Within transition-state theory on rev-vdW-DF2//r2SCAN+rVV10, the reaction [C2H4S2]H* + HfCl4 → [C2H4S2]HfCl3* + HCl at a full inhibitor layer of 1,2-ethanedithiol (bound by ethanedithiol + NH2* → C2H5S2* + NH3; 3.4 per nm²) on a-Si3N4 surface bearing 4.3 NH2 groups and 4.3 NH groups per nm² (cell footprint 1.16 nm², gas pressure set to 10 Pa) (remark: not checked against measurements; its edge-sharing tetrahedra may be unusually reactive; one patch of a glass that a learned potential made; the reference layer relaxed to a lower form; the slab has a lower form; with estimated vibrations) is found to have an Arrhenius activation energy Ea with the adsorbed state as initial state, T = 250 °C of 1.04 eV, a log10[k(250 °C)/s⁻¹] for the adsorbed precursor state reacting of 3.1, a log10 of the reverse rate constant in s⁻¹ at 250 °C of 12.2 and a log10 of the reactive sticking probability at 250 °C of -4.7.
The reaction O-H* + Ru(acac)2(CO)2 → O-Ru(acac)(CO)2* + Hacac (Ru(acac)2(CO)2 = bis(acetylacetonato)dicarbonylruthenium) at a full inhibitor layer of bis(dimethylamino)dimethylsilane (bound by SiMe2(NMe2)2 + H* → SiC4H12N* + C2H7N; 0.7 per nm²) on SiOCH model surface of methylated a-SiO2 (2.8 Si-CH3/nm², 1.4 OH/nm²) (cell footprint 1.45 nm², gas pressure set to 10 Pa) was studied in transition-state theory on rev-vdW-DF2//r2SCAN+rVV10 (remark: not checked against measurements; from a constrained structure, not a true saddle; one patch of a glass that a learned potential made; the slab may have a lower form; with estimated vibrations), where its Arrhenius activation energy Ea with the adsorbed state as initial state, T = 250 °C equals 1.39 eV, its log10[k(250 °C)/s⁻¹] for the adsorbed precursor state reacting equals -1.7, its log10 of the reverse rate constant in s⁻¹ at 250 °C equals 10.3 and its log10 of the reactive sticking probability at 250 °C equals -15.6.
Within transition-state theory on rev-vdW-DF2//r2SCAN+rVV10, the reaction Hthd → C11H19O2* + H* (by C-H scission; Hthd = 2,2,6,6-tetramethyl-3,5-heptanedione (enol)) on bare Ru(0001) (1.57 nm² cell, gas at 10 Pa) (remark: this method missed its lab check on sticking probabilities) is found to have an Arrhenius activation energy Ea with the adsorbed state as initial state, T = 250 °C of 0.34 eV, a log10[k(250 °C)/s⁻¹] for the adsorbed precursor state reacting of 9.8, a log10 of the reverse rate constant in s⁻¹ at 250 °C of 7.5 and a log10 of the reactive sticking probability at 250 °C of 0.0.
Within transition-state theory on optB88-vdW//r2SCAN+rVV10, the reaction [C2H3O2]* + Mo(cht)(CO)3 → [C2H3O2]Mo(cht)(CO)2* + CO (Mo(cht)(CO)3 = tricarbonyl(cycloheptatriene)molybdenum) at a full inhibitor layer of acetic acid (bound by AcOH → C2H3O2* + ½ H2; 7.4 per nm²) on W (110), bare (cell footprint 1.48 nm², gas pressure set to 10 Pa) (remark: not checked against measurements; an unconfirmed saddle; with estimated vibrations) is found to have an Arrhenius activation energy Ea with the adsorbed state as initial state, T = 250 °C of 1.53 eV, a log10[k(250 °C)/s⁻¹] for the adsorbed precursor state reacting of -5.4, a log10 of the reverse rate constant in s⁻¹ at 250 °C of 9.5 and a log10 of the reactive sticking probability at 250 °C of -16.9.
Within transition-state theory on r2SCAN+rVV10, the reaction C6H9* + H2O → hexyne + OH* at a full inhibitor layer of 3-hexyne (bound by hexyne → C6H9* + ½ H2; 2.7 per nm²) on Cu (111), bare (cell footprint 1.48 nm², gas pressure set to 10 Pa) (remark: this method missed its lab check on layers' densities and losses; a higher saddle may lie on the way) is found to have an Arrhenius activation energy Ea with the adsorbed state as initial state, T = 250 °C of 0.49 eV, a log10 of the pre-exponential factor for the reaction from the adsorbed state in s⁻¹ at 250 °C of 10.6, a log10[k(250 °C)/s⁻¹] for the adsorbed precursor state reacting of 5.9, a log10 of the reverse rate constant in s⁻¹ at 250 °C of 2.5 and a log10 of the reactive sticking probability at 250 °C of -5.8.
Within transition-state theory on r2SCAN+rVV10, the reaction MoO2Cl2 → MoOCl2* + O* at a full inhibitor layer of phenol (bound by phenol → C6H5O* + ½ H2; 2.6 per nm²) on bare Mo(110) (1.54 nm² cell, gas at 10 Pa) (remark: not checked against measurements; from a constrained structure, not a true saddle; with estimated vibrations) is found to have an Arrhenius activation energy Ea with the adsorbed state as initial state, T = 400 °C of 0.24 eV, a log10 of the pre-exponential factor for the reaction from the adsorbed state in s⁻¹ at 400 °C of 13.2, a log10[k(400 °C)/s⁻¹] for the adsorbed precursor state reacting of 11.4, a log10 of the reverse rate constant in s⁻¹ at 400 °C of 7.8 and a log10 of the gross forward rate per site in s⁻¹ at 400 °C, not corrected for the reverse reaction of 4.0.
Within transition-state theory on r2SCAN+rVV10, the reaction O-H* + HfCp(NMe2)3 → O-Hf(C5H5)(NMe2)2* + HNMe2 (HfCp(NMe2)3 = (cyclopentadienyl)tris(dimethylamido)hafnium) at a full inhibitor layer of trichloro(propyl)silane (bound by Si(nPr)Cl3 + H* → SiC3H7Cl2* + HCl; 2.5 per nm²) on non-crystalline HfO2 with 6.7 surface OH groups per square nanometer (cell footprint 1.19 nm², gas pressure set to 10 Pa) (remark: not checked against measurements; a higher saddle may lie on the way; a spectator ligand has slipped on or left its metal; an unconfirmed saddle; one patch of a glass that a learned potential made; with estimated vibrations) is found to have an Arrhenius activation energy Ea with the adsorbed state as initial state, T = 250 °C of 2.68 eV, a log10 of the pre-exponential factor for the reaction from the adsorbed state in s⁻¹ at 250 °C of 8.1, a log10[k(250 °C)/s⁻¹] for the adsorbed precursor state reacting of -17.7, a log10 of the reverse rate constant in s⁻¹ at 250 °C of 8.5 and a log10 of the reactive sticking probability at 250 °C of -30.3.
Within transition-state theory on optB88-vdW//r2SCAN+rVV10, the reaction O-H* + HfCp2Me2 → O-Hf(C5H5)2Me* + CH4 (HfCp2Me2 = bis(cyclopentadienyl)dimethylhafnium) on non-crystalline Ta2O5 with 4.7 surface OH groups per square nanometer (cell footprint 1.27 nm², gas pressure set to 10 Pa) (remark: r2SCAN+rVV10 missed its lab check on sticking probabilities; one patch of a glass that a learned potential made; the saddle covers only part of the step; the slab has a lower form) is found to have an Arrhenius activation energy Ea with the adsorbed state as initial state, T = 250 °C of 0.30 eV, a log10[k(250 °C)/s⁻¹] for the adsorbed precursor state reacting of 9.6, a log10 of the reverse rate constant in s⁻¹ at 250 °C of -9.8 and a log10 of the reactive sticking probability at 250 °C of 0.0.
The reaction [C4H9S]* + Ru(EtCp)2 → EtCp* + [C4H9S]Ru(EtCp) (Ru(EtCp)2 = bis(ethylcyclopentadienyl)ruthenium) at a full inhibitor layer of butanethiol (bound by BuSH + OH* → C4H9S* + H2O; 2.7 per nm²) on amorphous TiO2 with 4.1 OH per nm² (1.46 nm² cell, gas at 10 Pa) was studied in transition-state theory on optB88-vdW//r2SCAN+rVV10 (remark: not checked against measurements; from a constrained structure, not a true saddle; one patch of a glass that a learned potential made; the constraint may raise the top; the products lie above the transition state; with estimated vibrations), where its Arrhenius activation energy Ea with the adsorbed state as initial state, T = 250 °C equals 1.92 eV, its log10[k(250 °C)/s⁻¹] for the adsorbed precursor state reacting equals -5.7 and its log10 of the reactive sticking probability at 250 °C equals -15.3.
The reaction OH* + AcOH → OAc* + H2O (AcOH = acetic acid) on Cu2O(100) with 5.6 bridging OH per nm² (a model of copper's native oxide) (1.43 nm² cell, gas at 10 Pa) was studied in transition-state theory on optB88-vdW//r2SCAN+rVV10 (remark: r2SCAN+rVV10 missed its lab check on sticking probabilities), where its Arrhenius activation energy Ea with the adsorbed state as initial state, T = 250 °C equals 0.46 eV, its log10[k(250 °C)/s⁻¹] for the adsorbed precursor state reacting equals 8.1, its log10 of the reverse rate constant in s⁻¹ at 250 °C equals 11.8 and its log10 of the reactive sticking probability at 250 °C equals -1.5.
The reaction O-H* + MoO2Br2 → O-MoO2Br* + HBr on TiN(111) with θ(O) = 1 at the next N sites and θ(H) = 1/3 on top of the O (cell footprint 0.93 nm², gas pressure set to 10 Pa) was studied in transition-state theory on r2SCAN+rVV10 (remark: this method missed its lab check on sticking probabilities; crowded by its periodic images; the adsorbed molecule is an ion; the path was followed in a higher electronic state), where its Arrhenius activation energy Ea with the adsorbed state as initial state, T = 250 °C equals 0.99 eV, its log10 of the pre-exponential factor for the reaction from the adsorbed state in s⁻¹ at 250 °C equals 12.5 and its log10[k(250 °C)/s⁻¹] for the adsorbed precursor state reacting equals 3.0.
The reaction O-H* + Ru(tmm)(CO)3 → O-Ru(CO)3(tmm·H)* (Ru(tmm)(CO)3 = tricarbonyl(trimethylenemethane)ruthenium) at a full inhibitor layer of 3-hexyne (bound by hexyne + H* → C6H11*; 3.0 per nm²) on hydroxylated monoclinic ZrO2(-111) with 4.5 bridging OH nm⁻² (cell footprint 1.33 nm², gas pressure set to 10 Pa) was studied in transition-state theory on ωB97M-V//r2SCAN+rVV10 (remark: not checked against measurements; a higher saddle may lie on the way; with estimated vibrations), where its Arrhenius activation energy Ea with the adsorbed state as initial state, T = 250 °C equals 3.82 eV, its log10[k(250 °C)/s⁻¹] for the adsorbed precursor state reacting equals -23.6, its log10 of the reverse rate constant in s⁻¹ at 250 °C equals 4.3 and its log10 of the gross forward rate per site in s⁻¹ at 250 °C, not corrected for the reverse reaction equals -33.1.